DFT results

monoclinic BaSrSiSe4 [#11] by r²SCAN+rVV10 => mean Bader effective charge QB of Ba 1.45 e, mean Bader effective charge QB of Sr 1.56 e, mean Bader effective charge QB of Si 2.24 e, mean Bader effective charge QB of Se -1.32 e